First-principles data

Te8S (space group C2); r2SCAN+rVV10; E_f: 0.01 eV/atom
MgIn2SnO6 (magnesium indium tin oxide) (space group Ibca), temperature: 300, bands: hse06, carriers: electrons, doping: 19; r2SCAN's bands fitted to HSE06's (with spin-orbit coupling); HSE06 band gap of the underlying bands, including spin–orbit coupling: 3.16 eV
Cu9Be4AuSi4B2S20 (space group I-4); r²SCAN; compression modulus: 97 GPa
TlGeTaO5 (space group Pna2_1); r²SCAN; E_f: -2.25 eV/atom
Hf2Sb3 (hafnium antimonide) (space group P4/nmm), (001) surface; r2SCAN+rVV10; work function Φ: 4.87 eV
orthorhombic Cu3Ge; PBEsol; average volume per atom: 12.2 Å3/atom
MgGa2Te4 (magnesium gallium telluride) (space group I-4); r2SCAN+rVV10; magnetic moment per atom: 0.00 μB per atom
TaBeB (tantalum beryllium boride) (space group P6_3/mmc); r²SCAN; average volume per atom: 9.9 Å3/atom
Sc5Pt2Au3Sn3Bi2 (space group Imm2); HSE06; average volume per atom: 22.6 Å3/atom
γ-SeO2 (110); r2SCAN+rVV10; ionization potential: 7.53 eV
La3Os intermetallic (space group Pnma); r²SCAN; magnetic moment per atom: 0.00 μB per atom
GaSiAsSe (space group P-6m2); DD-r2SCANH with spin-orbit coupling; minimum direct energy gap less the fundamental gap with the dielectric-dependent hybrid DD-r²SCANH: 0.75 eV
β-Al2TiO5 (space group Cmcm); r²SCAN (remark: without LO-TO splitting); highest Γ-point phonon frequency: 896 cm⁻¹
GeTe2 (space group Fdd2); r²SCAN; κ_lat along the a axis at 300 K from the phonon Boltzmann equation in r2SCAN: 0.27 W/(m·K); κ_L along b at 300 K (r2SCAN, phonon BTE): 0.24 W/(m·K); r2SCAN BTE lattice thermal conductivity along c at 300 K: 0.13 W/(m·K); cutoff MFP giving half of the total lattice thermal conductivity at 300 K by the BTE with the r2SCAN meta-GGA: 1.9 nm; isotope-pure κ_ph at T = 300 K, averaged over directions (BTE, r2SCAN): 0.21 W/(m·K); fractional four-phonon contribution to the inverse lifetime of heat-carrying phonons at 300 K from Boltzmann transport theory at the r2SCAN level: 22.7 %
BaAg9 intermetallic (space group Cmmm); r2SCAN, from the optical spectrum; Drude plasma energy ħω_p: 5.26 eV
BaSr2Be4Si4B4O21 (space group Pmn2_1); r²SCAN; E_f: -3.00 eV/atom